Calculated properties

HfZrO4 (space group Pc), Si on Hf's site next to Ta on Hf's site, polar orthorhombic phase, Hf and Zr in alternate (001) planes, charge 0, spin 1/2, about C1 symmetry, nucleus: O with 1 Ta at 2.10 Å, 2 Zr at 2.15 to 2.20 Å and 1 Hf at 2.26 Å, 2.1 Å from the atom with the most spin / r2SCAN on HSE06 geometries (remark: this charge is never the stable one) / site spin magnetisation (Voronoi-cell integration): 0.041 electrons
bare Au(111) slab, Cl atom (in ClMoO2; bonded to Mo) of the adsorbed product of the step MoO2Cl2 → MoO2Cl* + Cl*, coverage 0.86 per nm² / PBEsol ΔSCF on r2SCAN+rVV10 geometries (remark: not checked against measurements; the real surface's full reconstruction is left out; the product may have lower forms) / Cl 2p3/2 binding energy shift relative to Cl bonded to Mo in gas-phase MoO₂Cl₂ (work function of the adsorbate-free surface added): -2.98 eV
parallel-plate capacitor of wurtzite-type Al₀.₆₇Sc₀.₃₃N(0001) with both W(110) plates grounded, 8 cation planes thick, ordered alloy with zigzag chains of the rarer cation, bcc W strained to fit the film, abrupt single-domain model, with 2/3 N added for each outermost cation at its top interface, polarized toward the top interface, planes counted from the interface that the polarization points away from / r2SCAN+rVV10 (remark: not checked against measurements) / mean net Bader charge on the cations of cation layer 1: 2.18 e / mean net Bader charge on the cations of cation layer 2: 2.22 e / mean net Bader charge on the cations of cation layer 3: 2.22 e / mean net Bader charge on the cations of cation layer 4: 2.22 e / mean net Bader charge on the cations of cation layer 5: 2.22 e / mean net Bader charge on the cations of cation layer 6: 2.22 e
pristine GaSb(110), etch step *SbH + HBr(g) → Br (on 1 Ga) + *SbH-H (HBr splitting its H-Br bond; once the site has reacted with 1 HBr), 1.58 nm² cell / HSE06-D3(BJ)//r2SCAN+rVV10 (remark: not checked against measurements) / reactant adsorption energy (negative if bound): -0.81 eV / energy change on forming the product from the separated reactants: -0.69 eV
amorphous oxide with a metal composition of In:Ga:Zn = 5:1:3, O atom (bonded to 3 In; 3.23 Å from the defect) at an O vacancy with one H 2.4 Å away (charge -1; as H on metal; the missing O was bonded to 2 In, 1 Ga and 1 Zn; the metals nearest to the vacant site are In at 1.5 Å, In at 1.8 Å, Zn at 2.6 Å, Ga at 2.9 Å and Zn at 3.7 Å) / r2SCAN (remark: such values missed their lab check; a learned potential made the glass; it may ionize in a larger cell; metals trap two of the electrons, and in HSE06 such forms are almost never as stable as charge +1) / oxygen-17 quadrupolar coupling C_Q: 4.99 MHz / η (EFG): 0.27
gaseous V(O)Et3, name: triethyloxovanadium / G0W0@ωB97X-D3(BJ)//ωB97X-D3(BJ) (remark: not checked against measurements) / ionization energy of occupied level 1, counted from the highest, degenerate levels grouped: 9.6 eV / ionization energy of occupied level 2, counted from the highest, degenerate levels grouped: 9.8 eV / ionization energy of occupied level 3, counted from the highest, degenerate levels grouped: 11.9 eV / ionization energy of occupied level 4, counted from the highest, degenerate levels grouped: 12.4 eV / ionization energy of occupied level 5, counted from the highest, degenerate levels grouped: 12.5 eV / ionization energy of occupied level 6, counted from the highest, degenerate levels grouped: 12.8 eV
C (space group Fd3̄m), Mg–Ge defect pair (Mg_{C}–Ge_{C}), charge -1, spin 1/2, about Cs symmetry, nucleus: Ge with 4 C at 1.86 to 2.01 Å and 1 Mg at 2.25 Å, part of the defect, 2.01 Å from the atom with the most spin / r2SCAN on HSE06 geometries (remark: the isotropic part lacks core polarization) / isotropic ⁷³Ge hyperfine constant: -7.12 MHz / ⁷³Ge dipolar hyperfine constant T (A∥ = a_iso + 2T): -1.23 MHz
second intermediate on the aqueous HF + H₃O⁺ pathway for breaking the Si-Ge bond of the SiH(OH)₂-GeH₃ cluster representing SiGe, 3 further explicit waters, etchant at 1 mol/L, its parts already together, associative path; at this point: with the bond broken and a new group on the center / ωB97M-V/SMD//B3LYP-D4 / IAO partial charge of the central Si: 1.76 e / IAO atomic charge on the departing Ge atom: -0.27 e / Si-F WBO (newly formed bond): 0.63
chlorinated monoclinic HfO2(-111), with 9.2 Cl per nm², ligand transfer Cl* + Hhfac → hfac* + HCl, which hands hfac to a top Hf atom (originally bonded to 4 O and 3 Cl), 1.31 nm² cell / r2SCAN+rVV10 (remark: this method missed its lab check on barriers; a far lower form of the product probably exists; a lower path may exist; includes the strain of a crowded layer; the saddle may be that of another motion) / reverse activation energy from the adsorbed products: 0.71 eV
α-cristobalite SiO2(101) with 4.9 single silanols per nm², band of the O-H stretch of OH bonded to Si (one mode per cell) at the reacting site after the step O-HfI3* + H → O-HfI2* + HI (earlier: HfI4 binds at O-H and loses I as HI), 1.6 nm² cell / PBEsol (remark: the product may have lower forms) / average bond length for the stretching mode: 0.973 angstrom
InGaZnO4 (space group P2/m), W on In's site next to a vacancy of In, Ga and Zn ordered in rows, charge -1, spin 1/2, on the In site with 6 O at a mean 2.19 Å and the In site with 6 O at a mean 2.19 Å, about C1 symmetry, nucleus: In with 6 O at 2.09 to 2.25 Å, 3.27 Å from the atom with the most spin / HSE06 (remark: sensitive to the k-mesh; the isotropic part lacks core polarization) / ¹¹⁵In hyperfine A-tensor eigenvalue with the smallest absolute value: 533 MHz / intermediate-magnitude principal value of the ¹¹⁵In hyperfine tensor: 534 MHz / largest-magnitude principal component of the indium-115 hyperfine interaction: 556 MHz
hydroxyl-covered α-Al₂O₃(11̄02) bearing 4.1 bridging and 4.1 terminal OH per nm², surface Al atom (bonded to 5 O, and to S of the adsorbate; 1.6 Å below the adsorbate-free surface's top heavy atom) beside intact adsorbed EtSH, coverage 0.82 per nm² / HSE06 ΔSCF on r2SCAN+rVV10 geometries (remark: its lab check passed, but had no case like this; its calibration, in a metal, may not carry over; at best metastable, as a reacted form is lower) / Al 2p3/2 BE (vs. E_vac of the adsorbate-free surface, one-point calibration to experiment): 79.02 eV
amorphous GaZnO_x (Ga/Zn = 2/1), O atom (bonded to 2 Ga and 2 Zn at 1.90 to 2.09 Å), defect-free, quenched sample 8 / HSE06 on r2SCAN geometries (remark: such values missed their lab check; a learned potential made the glass) / oxygen-17 quadrupolar coupling C_Q: -2.15 MHz
an interstitial O2 molecule in amorphous In-Ga-Zn oxide (In:Ga:Zn = 3:1:2), mean over sites beside voids / r2SCAN (remark: a learned potential made the glass; not checked against measurements, and a related check on crystals missed) / effective two-electron correlation energy (U_eff): 0.11 eV
wurtzite GaN (space group P6₃mc), F–Al defect pair (F_{N}–Al_{Ga}), charge +1, spin 1/2, about Cs symmetry, nucleus: Al with 1 F at 1.81 Å and 3 N at 1.85 to 1.86 Å, part of the defect, 3.56 Å from the atom with the most spin / PBEsol on HSE06 geometries (remark: this charge is never the stable one; the isotropic part lacks core polarization) / a_iso(²⁷Al): 3.54 MHz / b(²⁷Al) = (A∥ − A_iso)/2: 1.52 MHz
ZrN (space group Fm3̄m), La diffusing by the vacancy mechanism, on Zr's site, paired with a vacancy of Zr / r2SCAN (remark: this method missed its lab check) / activation energy of diffusion at a fixed vacancy concentration: 4.14 eV